Simulation summary

* CsMg4SbBi2 in P4/mmm: HSE computed max. energy gap near EF 1.322 eV, computed energy gap between occupied and unoccupied states 1.322 eV
* SnIn2SrO6 in R-3, No. 148, (11-20) facet, 5.5 Å film: MACE-MPA-0 (machine-learned potential) specific surface energy 0.9 J/m2
* AlIn6P6As in P1, No. 1, Se_P center (site 4 of 6), 1 in 12: r²SCAN (remark: doubtful) substitution energy E_sub 0.5 eV
* PdRuLa2 in Fm-3m, No. 225, (110) facet, 12.6 Å film: optB88-vdW workfunction 3.3 eV
* Ge2Si5C5 in P3m1, Ga substituting for Si (site 3 of 5), 1 in 20: MACE-MPA-0 (machine-learned potential) substitution energy E_sub -0.4 eV
* GaGeO3 in P-31m, No. 162, Al_Ga center, 1 in 6: PET-MAD-S 1.6 (machine-learned potential) substitution energy E_sub -3.2 eV
* Rh2UGe2 in P4/nmm, No. 129: GGA-PBEsol (remark: not the ground state) total magnetic moment per atom 0.4 μB/atom
* Mn7VB8 in C2, close pair: HSE near-Fermi-level density of states (DOS, window half-width ≈ 0.4 eV) 0.254 states/eV per atom, DOS spin polarization near EF -13.77 %, total spin magnetic moment of the cell 36.42 μB, largest local spin magnetic moment μ_spin 3.044 μB
* LaNa3Cl6 in R-3, No. 148, (11-20) facet, 10.5 Å film: r²SCAN computed smallest direct gap 4.205 eV
* Ti2TaMo6 in C2/m, (010) surface, 6.6 Å film: rMS-RPBEl workfunction 4.6 eV
* Al6VTa in P4/mmm, No. 123, Hf_Ta center, 1 in 4: MS1 (remark: doubtful: it includes the strain energy of another functional's geometry) substitution energy E_sub -0.1 eV
* BiAu2Pd2, thin (100)-oriented layer, about 14 Å thick (on the ordered crystal's own axes), with Pt for the outermost Au: DFT-LDA (remark: doubtful: the cells may differ in a second way, such as a distortion that only some of them made, so their differences needn't come from the stated change) near-Fermi-level density of states (DOS, window half-width ≈ 0.2 eV) 0.586 states/eV per atom